Computed values

We ran r2SCAN on FeCu4Zn5 intermetallic (space group No. 123) and found that its intraband plasma frequency is 7.39 eV, its Fermi-surface rms average of vF is 9.35 ×10⁵ m/s, its bulk resistivity × electron mean free path is 9.30 ×10⁻¹⁶ Ω m², its lowest plasma frequency ωp is 7.39 eV, its maximum plasma frequency is 7.40 eV and its ρ0λ along the best axis is 8.87 ×10⁻¹⁶ Ω m². When ScZrPd2 intermetallic (space group No. 225) is calculated with r2SCAN, the intraband plasma frequency is 5.34 eV, the Fermi-surface rms average of vF is 4.97 ×10⁵ m/s and the bulk resistivity × electron mean free path is 9.06 ×10⁻¹⁶ Ω m². When HoGa3 intermetallic (space group No. 194) is calculated with r2SCAN, the intraband plasma frequency is 5.04 eV, the Fermi-surface rms average of vF is 8.39 ×10⁵ m/s, the bulk resistivity × electron mean free path is 17.3 ×10⁻¹⁶ Ω m², the lowest plasma frequency ωp is 4.66 eV, the maximum plasma frequency is 5.72 eV and the ρ0λ along the best axis is 14.2 ×10⁻¹⁶ Ω m². We ran r2SCAN on CaIrPdGa2 intermetallic (space group No. 129) and found that its intraband plasma frequency is 4.45 eV, its Fermi-surface rms average of vF is 6.27 ×10⁵ m/s, its bulk resistivity × electron mean free path is 16.1 ×10⁻¹⁶ Ω m², its lowest plasma frequency ωp is 4.20 eV, its maximum plasma frequency is 4.57 eV and its ρ0λ along the best axis is 14.8 ×10⁻¹⁶ Ω m². When Ba12Pt5As (barium platinum arsenide) (space group No. 12) is calculated with r²SCAN+rVV10, the intraband plasma frequency is 1.50 eV, the Fermi-surface rms average of vF is 2.42 ×10⁵ m/s, the bulk resistivity × electron mean free path is 59.0 ×10⁻¹⁶ Ω m², the lowest plasma frequency ωp is 1.28 eV, the maximum plasma frequency is 1.60 eV and the ρ0λ along the best axis is 54.6 ×10⁻¹⁶ Ω m². We ran r2SCAN on Nb3W2Mo2 intermetallic (space group No. 2) and found that its intraband plasma frequency is 7.05 eV, its Fermi-surface rms average of vF is 7.90 ×10⁵ m/s, its bulk resistivity × electron mean free path is 8.15 ×10⁻¹⁶ Ω m², its lowest plasma frequency ωp is 6.71 eV, its maximum plasma frequency is 7.55 eV and its ρ0λ along the best axis is 7.05 ×10⁻¹⁶ Ω m². When Gd3IrGa2AlGe2 (space group No. 38) is calculated with r2SCAN, the intraband plasma frequency is 2.46 eV, the Fermi-surface rms average of vF is 4.58 ×10⁵ m/s, the bulk resistivity × electron mean free path is 39.0 ×10⁻¹⁶ Ω m², the lowest plasma frequency ωp is 2.36 eV, the maximum plasma frequency is 2.60 eV and the ρ0λ along the best axis is 30.9 ×10⁻¹⁶ Ω m². We ran r²SCAN+U on Ruddlesden-Popper Sr2FeO4 and found that its intraband plasma frequency is 2.44 eV, its Fermi-surface rms average of vF is 5.86 ×10⁵ m/s, its bulk resistivity × electron mean free path is 49.3 ×10⁻¹⁶ Ω m², its lowest plasma frequency ωp is 0.74 eV, its maximum plasma frequency is 2.94 eV and its ρ0λ along the best axis is 34.1 ×10⁻¹⁶ Ω m².